Simulation summary

HfReS2Se2 (P-3m1, No. 164)
functional: rVV10
remark: without LO-TO splitting
top zone-centre optical mode: 321 cm-1

La4ZnCd2HgSi4 (C2, No. 5)
functional: GGA-PBEsol
atomic volume: 24 Å³ per atom